DFT results

MgSO$_4$·H$_2$O [C2/c]; r²SCAN; closest H–O contact distance: 0.99 Å; closest S–O contact distance: 1.47 Å; closest Mg–O contact distance: 2.02 Å
In$_2$Te$_3$ (diindium tritelluride) [I4$_1$md]; r²SCAN+rVV10; closest In–Te contact distance: 2.75 Å
PdAsSe [P2$_1$3]; r²SCAN; closest As–Se contact distance: 2.43 Å; closest Pd–As contact distance: 2.52 Å
layered LiCoO2 [R-3m]; r²SCAN+U; closest Co–O contact distance: 1.92 Å; closest Li–O contact distance: 2.08 Å
CuCoAlSe$_4$ [P4$_1$22]; r²SCAN; closest Cu–Se contact distance: 2.37 Å; closest Co–Se contact distance: 2.39 Å; closest Al–Se contact distance: 2.51 Å
PtB$_2$S$_4$O$_{16}$ [P-1]; r²SCAN+rVV10; closest S–O contact distance: 1.41 Å; closest B–O contact distance: 1.46 Å; closest Pt–O contact distance: 2.01 Å
GaAsO4 [I41md]; r²SCAN; closest As–O contact distance: 1.77 Å; closest Ga–O contact distance: 1.93 Å
YBO$_3$ (yttrium borate) [Cmcm]; r²SCAN; closest B–O contact distance: 1.44 Å; closest Y–O contact distance: 2.25 Å
ZrAs$_2$ (zirconium diarsenide) [Pnma]; r²SCAN; nearest-neighbour spacing d(As–As): 2.57 Å; closest Zr–As contact distance: 2.79 Å
Sc$_{11}$Nb$_3$O$_{24}$ [P1]; r²SCAN; closest Nb–O contact distance: 1.93 Å; closest Sc–O contact distance: 2.01 Å
ScTaO$_4$ (scandium tantalate) [Pnc2]; r²SCAN; closest Ta–O contact distance: 1.91 Å; closest Sc–O contact distance: 2.07 Å
Ba$_3$Ti$_2$O$_7$ [I4/mmm]; r²SCAN; closest Ti–O contact distance: 1.94 Å; closest Ba–O contact distance: 2.76 Å
Ba$_2$Mn$_2$O$_5$ [Pbam]; r²SCAN+U; closest Mn–O contact distance: 1.90 Å; closest Ba–O contact distance: 2.76 Å
Sc$_3$Sb$_2$Te [P6$_3$/mmc]; r²SCAN+rVV10; closest Sc–Sb contact distance: 2.87 Å; closest Sc–Te contact distance: 3.01 Å
Ba$_3$YRhO$_6$ [R-3c]; r²SCAN; closest Rh–O contact distance: 2.11 Å; closest Y–O contact distance: 2.28 Å; closest Ba–O contact distance: 2.67 Å
PbSnTe2 [R3m]; r²SCAN+rVV10; closest Sn–Te contact distance: 3.03 Å; closest Pb–Te contact distance: 3.10 Å
Na$_3$NiH$_5$ [Cmcm]; r²SCAN; closest Ni–H contact distance: 1.52 Å; closest Na–H contact distance: 2.23 Å
BaMg$_2$S$_3$ [Immm]; r²SCAN; closest Mg–S contact distance: 2.47 Å; closest Ba–S contact distance: 3.31 Å
Bi2Sb2Te3Se3 [R3m]; r²SCAN+rVV10; closest Bi–Se contact distance: 2.87 Å; closest Sb–Te contact distance: 2.97 Å; closest Bi–Te contact distance: 3.03 Å; closest Sb–Se contact distance: 3.03 Å
Ag$_3$WO$_3$F$_3$ [R3]; r²SCAN; closest W–O contact distance: 1.78 Å; closest W–F contact distance: 2.07 Å; closest Ag–O contact distance: 2.31 Å; closest Ag–F contact distance: 2.38 Å
Ba2Cu2ThSe5 [C2/m]; r²SCAN+rVV10; closest Cu–Se contact distance: 2.43 Å; closest Th–Se contact distance: 2.88 Å; closest Ba–Se contact distance: 3.18 Å
K$_4$Be$_3$O$_5$ [C2/c]; r²SCAN; closest Be–O contact distance: 1.52 Å; closest K–O contact distance: 2.57 Å
Ca3GaN3 [P63/m]; r²SCAN; closest Ga–N contact distance: 1.89 Å; closest Ca–N contact distance: 2.40 Å
C8H8CaO8 [P-1]; r²SCAN+rVV10; closest H–O contact distance: 0.97 Å; closest H–C contact distance: 1.08 Å; closest C–O contact distance: 1.25 Å; nearest-neighbour spacing d(C–C): 1.39 Å; closest Ca–O contact distance: 2.34 Å